DFT results

a fit to the RPA's screening (on r2SCAN's bands) gives HfO$_{11}$SrV$_{2}$W (Cc) an inverse range of the screening of 1.30 Å⁻¹.
a fit to the RPA's screening (on r2SCAN's bands) gives K2TaSbO6 (P23) an inverse range of the screening of 1.34 Å⁻¹.
a fit to the RPA's screening (on r2SCAN's bands) predicts that Al$_{2}$O$_{13}$Si$_{2}$SnTi$_{2}$ (P312) has an inverse range of the screening of 1.40 Å⁻¹.
a fit to the RPA's screening (on r2SCAN's bands) gives C$_{2}$H$_{4}$B$_{7}$N$_{7}$ (Pm) an inverse range of the screening of 1.39 Å⁻¹.
a fit to the RPA's screening (on r2SCAN's bands) predicts that MoS$_{2}$Se$_{2}$Si (P3m1) has an inverse range of the screening of 1.32 Å⁻¹.
a fit to the RPA's screening (on r2SCAN's bands) predicts that NaZnAsS4 (I-4) has an inverse range of the screening of 1.19 Å⁻¹.
a fit to the RPA's screening (on r2SCAN's bands) predicts that stibioclaudetite (SbAsO3) (P21/c) has an inverse range of the screening of 1.30 Å⁻¹.
a fit to the RPA's screening (on r2SCAN's bands) gives calcite-type AlBO$_{3}$ an inverse range of the screening of 1.55 Å⁻¹.